When a surface Ir atom (bonded to 9 Ir, and to Cl of the adsorbate; 1.2 Å below the adsorbate-free surface's top heavy atom; one of 2 alike) beside reacted SiH2Cl2 (split into ClHSi (on Ir and O), OH (with O from the slab, with no bond to the surface) and Cl (on Ir)) on Ir(111) surface with a 1/4 ML (2×2) oxygen overlayer in fcc hollow sites (0.98 nm⁻² coverage) is calculated with r2SCAN ΔSCF on r2SCAN+rVV10 geometries (remark: its lab check passed, but had no case like this; other products may be lower), the Ir 4f7/2 core-level binding energy (CLBE, Fermi-level reference, aligned to one measured peak) is 60.48 eV, the XPS chemical shift of Ir 4f7/2 from the substrate component is -0.33 eV, the initial-state Ir 4f7/2 chemical shift referenced to the substrate signal is -0.37 eV and the core-hole screening contribution to the Ir 4f7/2 BE shift relative to the substrate signal is 0.04 eV.